Calculated properties

Formula	Space group	Method	Net magnetic moment [μB per atom]
BaNi2As2O8	R-3	DFT-r2SCAN	0.0